DFT results

We ran HSEsol on Dy<sub>3</sub>Al<sub>5</sub>O<sub>12</sub> (Ia-3d) and found that its atomic volume is 11 Å^3/atom. We ran r2SCAN0 on ordered YIn<sub>0.125</sub>Al<sub>0.875</sub>O<sub>3</sub> (P-1) and found that its theoretical density is 5.60 g/cm^3 and its decomposition energy (negative if stable) is 30 meV atom⁻¹. We ran r2SCAN+rVV10 on A15 Ta and found that its theoretical density is 16.38 g/cm^3, its cohesive energy is 8.32 eV/atom and its Fermi-level density of states is 0.489 per eV per atom. In experiments on Ta (Im-3m), the density is 16.6 g/cm³ (at STP) and the cohesive energy is 185 kcal/mol, or 8.02 eV per atom (heat of atomization). When the (013) surface of HfMoAl (Imma) is calculated with r2SCAN, the work function φ is 3.9 eV. We ran r2SCAN, from the Fermi surface on YCu4Si3 (P4/mmm) and found that its ⟨ω<sub>p</sub>⟩ is 6.05 eV. When the (201) surface of ScZr2Sb (P42/mmc) is calculated with PBEsol, the γ<sub>surf</sub> is 1.5 J/m^2. We ran RPBE on ordered Cu<sub>3</sub>Sn<sub>0.5</sub>Ge<sub>0.5</sub>(001) surface (Pmm2) and found that its RPBE-calculated oxygen adsorption energy ΔE_O* is 1.00 eV, its *CO adsorption energy ΔE from RPBE is -0.53 eV and its RPBE adsorption energy difference ΔE_O − ΔE_CO is 1.53 eV. We ran r2SCAN+rVV10 on InN and found that its modulus of rigidity (G) is 56 GPa and its Young's modulus is 148 GPa. When ordered Mg<sub>0.5</sub>Cd<sub>0.5</sub>Se<sub>0.5</sub>S<sub>0.5</sub> (Pca2<sub>1</sub>) is calculated with r2SCAN, the theoretical density is 4.02 g/cm^3, the decomposition energy (negative if stable) is 36 meV atom⁻¹ and the cohesive energy is 3.25 eV/atom. When ZrMo2Al4 (I4/mmm) is calculated with r2SCAN, the theoretical density is 5.66 g/cm^3, the decomposition energy (negative if stable) is 35 meV atom⁻¹, the cohesive energy is 4.88 eV/atom and the Fermi-level density of states is 0.46 per eV per atom. When double perovskite Sr<sub>2</sub>CoNbO<sub>6</sub> (Fm-3m) is calculated with r2SCAN+U, the m<sub>h</sub>* along the heaviest direction is 3.97 m_e, the energy separation between the highest and second-highest valence bands at the VBM k-point is 0.00 eV, the closest approach in energy of the top valence band to the next lower band around the VBM is 0.00 eV and the abs(E<sub>v</sub>↑ − E<sub>v</sub>↓) is 0.00 eV. We ran r2SCANh on Zn<sub>7</sub>BeTi<sub>8</sub>N<sub>16</sub> (P1) and found that its theoretical band gap is 3.4 eV. When the (11-20) surface of Fe2Co3Ge (P-3m1) is calculated with r2SCAN, the work function φ is 4.8 eV. We ran r2SCAN+rVV10 on Cu<sub>3</sub>VTe<sub>2</sub>Se<sub>2</sub>(201) surface (Cmm2) (remark: may be polar) and found that its γ<sub>surf</sub> is 0.7 J/m^2. When CaNi<sub>3</sub>Sb<sub>2</sub> (C2/m) is calculated with r2SCAN, the formation enthalpy is -0.4 eV/atom. We ran r2SCAN on a helium interstitial defect (He<sub>i</sub>) in YB<sub>4</sub> (P4/mbm) and found that its binding energy (BE) of one additional He atom is -2.43 eV, its relaxation volume Ω<sub>rel</sub> of an interstitial helium atom is 3.6 Å³ and its change in total magnetization of the cell upon insertion of one He atom is 0.00 Bohr magnetons. When Zr<sub>5</sub>Ge<sub>3</sub> (P6<sub>3</sub>/mcm) is calculated with PBEsol, the average vacancy-set energy is 2.44 eV. We ran r2SCAN on Mo<sub>2</sub>Ga<sub>2</sub>C (P6<sub>3</sub>/mmc) and found that its formation enthalpy is -0.2 eV/atom. When LiGeSbSe<sub>3</sub> (P2<sub>1</sub>) is calculated with r2SCAN+rVV10, the atomic volume is 23 Å^3/atom. We ran r2SCAN on Sr<sub>3</sub>Ga<sub>3</sub>Ge<sub>2</sub>SbO<sub>14</sub> (P321) and found that its formation enthalpy is -2.4 eV/atom. When Zr<sub>2</sub>Ni<sub>3</sub>(331) surface (Fdd2) (no spin) is calculated with r2SCAN, the γ<sub>surf</sub> is 2.1 J/m^2. When KLiO (I4/mmm) is calculated with r2SCAN+rVV10, the bulk modulus K is 32 GPa. When Y<sub>7</sub>Cu<sub>3</sub>Te<sub>12</sub> (P1) is calculated with an optimally tuned hybrid (PBE-based), the tuned SR EXX fraction is 38.4 % and the spread Ω of the Wannier function used in the optimal tuning is 3.24 Å². We ran r2SCAN+rVV10 on hexagonal BaCoO<sub>3</sub> and found that its theoretical density is 6.32 g/cm^3, its decomposition energy (negative if stable) is -67 meV atom⁻¹, its cohesive energy is 5.27 eV/atom and its Fermi-level density of states is 0.49 per eV per atom. In experiments on BaCoO3 (P63/mmc), the density is 6.1 g/cm³ (BaNiO3 type).